compound; system; theory; remark; thermodynamic charge-state transition energy (0/-1) measured from the valence band top of 4H-SiC [eV]
substitutional phosphorus on the silicon site in the vicinity of the polar-face 4H-SiC/SiO2 interface; 2.3 Å into the amorphous SiO2 from interface 2, the C face, (000-1), of 4H-SiC against SiO2, at a site bonded to 1 C + 3 O; HISS; "one site in one model; a metastable level in HSE06; the same calculation in HSE06 missed its lab check"; 2.67